* CrIn<sub>3</sub>O<sub>6</sub> (P2<sub>1</sub>/c): r2SCAN+U Néel transition temperature 2.5 K, mean-field ordering temperature 3.3 K, Θ<sub>CW</sub> -2.8 K, energy span of the magnon dispersion 0.59 meV, speed of the fastest magnons 0.38 km s⁻¹, spin-wave velocity along the slowest direction 0.22 km s⁻¹
* Ag<sub>2</sub>Be<sub>2</sub>F<sub>7</sub> (C2/m): r²SCAN Néel transition temperature 26 K, mean-field ordering temperature 252 K, Θ<sub>CW</sub> 216 K, energy span of the magnon dispersion 506 meV, speed of the fastest magnons 22 km s⁻¹